First-principles data

PBE predicts that InAu3O2 [R-3m] has a formation energy of -0.18 eV/atom.

PBE gives Au3In2Sn3 [Pm] a formation energy of -0.10 eV/atom.

MS2 gives a sheet of Sb2SeTe2 a formation energy of -0.12 eV/atom.

PW91 predicts that SnSi2S6 [C2] (remark: doubtful: it includes the strain energy of another functional's geometry) has a formation energy of -0.46 eV/atom.

PBE predicts that Mg2LiPd3In2 [P-4m2] has a formation energy of -0.59 eV/atom.

PET-OMAD-S (machine-learned potential) gives WPt3Te8 [Imm2] (remark: doubtful: it includes the strain energy of another functional's geometry) a formation energy of -0.02 eV/atom.

LAK predicts that VPtSe4 [P2/m] (remark: doubtful: it includes the strain energy of another functional's geometry) has a formation energy of -0.48 eV/atom.

PBEsol predicts that Li2PdH4 [I4/mmm] has a formation energy of -0.35 eV/atom.

revPBE gives CeRh2P2 [P4/nmm] (remark: doubtful: it includes the strain energy of another functional's geometry) a formation energy of -1.06 eV/atom.

optB88-vdW gives ordered SrZr0.5Ti0.5O3 [P4/mmm] (remark: doubtful: it includes the strain energy of another functional's geometry) a formation energy of -3.63 eV/atom.

PBEsol gives ordered Ca0.5Sr0.5HfO3 [P4/mmm] a formation energy of -3.41 eV/atom.

revTPSS predicts that ordered HgSe0.2Te0.8 [I4/mmm] (remark: doubtful: it includes the strain energy of another functional's geometry) has a formation energy of -0.03 eV/atom.